[DFT (PBEsol)] HfMo2Cr (P2/m): lowest optical phonon at the zone centre (negative if imaginary) = 144.9 cm⁻¹
[SevenNet-0 (machine-learned potential)] ruthenium aluminide (P4/mmm, No. 123), at the lattice parameters of RuNi: lowest optical phonon at the zone centre (negative if imaginary) = 247.8 cm⁻¹
[PBE+D3(BJ)] trigonal Te (P3121), -1% biaxial strain in the (0001) plane: lowest optical phonon at the zone centre (negative if imaginary) = 79.58 cm⁻¹
[PET-OMat-S (machine-learned potential)] Fe₃In (Pm-3m, No. 221), at the lattice parameters of Pt₃In: lowest optical phonon at the zone centre (negative if imaginary) = 57.35 cm⁻¹
[PET-OMat-S (machine-learned potential)] Ni6Ge2Si (P-6): lowest optical phonon at the zone centre (negative if imaginary) = 89.03 cm⁻¹
[PET-OMat-S (machine-learned potential)] TiCoBi (F-43m, No. 216), at the lattice parameters of ZrCoBi: lowest optical phonon at the zone centre (negative if imaginary) = 168.3 cm⁻¹
[PBE+D3(BJ)] TiSnS₄ (P-3m1, No. 164), +2.4% biaxial strain in (0001), no Poisson relaxation: lowest optical phonon at the zone centre (negative if imaginary) = 21.30 cm⁻¹
[Tersoff (force field)] Ge₉Si₅ (R3m, No. 160): lowest optical phonon at the zone centre (negative if imaginary) = 48.80 cm⁻¹
[PBE+D3(BJ)] NaCl-type tin monophosphide, +1.5% [001] uniaxial strain: lowest optical phonon at the zone centre (negative if imaginary) = 82.97 cm⁻¹
[DFT (PBEsol)] delafossite AgCrO2 (R-3m): lowest optical phonon at the zone centre (negative if imaginary) = 93.08 cm⁻¹
[MACE-MPA-0 (machine-learned potential)] MnPdPt₂ (P4mm, No. 99): lowest optical phonon at the zone centre (negative if imaginary) = 48.99 cm⁻¹
[PET-MAD-S 1.6+D3(BJ) (machine-learned potential)] WMoTe₄ (P-6m2, No. 187): lowest optical phonon at the zone centre (negative if imaginary) = 14.61 cm⁻¹
[DFT (PBE)] rhombohedral antimony (R-3m, No. 166): lowest optical phonon at the zone centre (negative if imaginary) = 102.7 cm⁻¹
[DFT (PBE)] hcp scandium (P6₃/mmc, No. 194), at 1.5 GPa: lowest optical phonon at the zone centre (negative if imaginary) = 134.4 cm⁻¹
[GFN1-xTB (tight binding)] Ge₃C (P3m1, No. 156): lowest optical phonon at the zone centre (negative if imaginary) = 59.86 cm⁻¹
[DFT (PBEsol)] LiC (Immm, No. 71): lowest optical phonon at the zone centre (negative if imaginary) = 290.9 cm⁻¹
[DFT (PBE)] CuAu-ordered Ga2SbAs (P-4m2), -0.5% biaxial strain in the (001) plane: lowest optical phonon at the zone centre (negative if imaginary) = 58.72 cm⁻¹
[DFT (PBE)] AlScSi2O7 (C2): lowest optical phonon at the zone centre (negative if imaginary) = 108.3 cm⁻¹
[DFT (PBE)] MoWO6 (P4mm), -0.8% biaxial strain in the (001) plane: lowest optical phonon at the zone centre (negative if imaginary) = -357.9 cm⁻¹
[SevenNet-l3i5 (machine-learned potential)] L12 ScGa₃, at the lattice parameters of ScAl₃: lowest optical phonon at the zone centre (negative if imaginary) = 102.9 cm⁻¹
[PET-MAD-S 1.6 (machine-learned potential)] ZrTa₂ (I4/mmm, No. 139), +1.5% [001] uniaxial strain: lowest optical phonon at the zone centre (negative if imaginary) = 123.7 cm⁻¹
[PET-MAD-S 1.6 (machine-learned potential)] Ca₃CTe (Pm-3m, No. 221), -2.25% [001] uniaxial strain: lowest optical phonon at the zone centre (negative if imaginary) = 86.78 cm⁻¹
[EAM (force field)] L10 NiFe, biaxially strained by +1% in the (001) plane: lowest optical phonon at the zone centre (negative if imaginary) = 387.5 cm⁻¹
[DFT (r2SCAN)] B2 AuZn (Pm-3m), -3.6% biaxial strain in the (001) plane: lowest optical phonon at the zone centre (negative if imaginary) = 127.0 cm⁻¹
[DFT (r2SCAN)] SnPbSe2 (R-3m), -3.6% biaxial strain in the (10-10) plane: lowest optical phonon at the zone centre (negative if imaginary) = -44.57 cm⁻¹
[PBE+D3(BJ)] Al₂TeSe (R3m, No. 160): lowest optical phonon at the zone centre (negative if imaginary) = 54.30 cm⁻¹
[MACE-MPA-0 (machine-learned potential)] PtNi₃Ge₂Si₂ (Pm, No. 6): lowest optical phonon at the zone centre (negative if imaginary) = 94.19 cm⁻¹
[DFT (PBEsol)] Ga₃Zn (Pm-3m, No. 221): lowest optical phonon at the zone centre (negative if imaginary) = 76.52 cm⁻¹
[EAM (force field)] hcp rhenium, +3% biaxial strain in (11-20), no Poisson relaxation: lowest optical phonon at the zone centre (negative if imaginary) = 121.4 cm⁻¹
[PET-OMat-S (machine-learned potential)] W₃MoGeSi₇ (Amm2, No. 38): lowest optical phonon at the zone centre (negative if imaginary) = 128.2 cm⁻¹
[DFT (PBEsol)] SnSi₅ (Imm2, No. 44), -3% biaxial strain in (001), no Poisson relaxation: lowest optical phonon at the zone centre (negative if imaginary) = 66.90 cm⁻¹
[DFT (r2SCAN)] ZrCoP (F-43m, No. 216): lowest optical phonon at the zone centre (negative if imaginary) = 259.4 cm⁻¹